First-principles data

With r2SCAN, we obtain for N on C's site at the perfect screw dislocation in CSi in F-43m (Burgers vector 1/2⟨110⟩, line along ⟨110⟩, core structure: glide set, reconstructed with a double period, one defect per 12.3 Å of line) a distance from N to its nearest atom (in the bulk, charge +1) of 1.91 Å and a Löwdin charge of N (in the bulk, charge +1) of -0.86 e.